* BGaP2 in R3m, #160: PET-MAD-S 1.6 (machine-learned potential) cell volume per atom 16 A^3/atom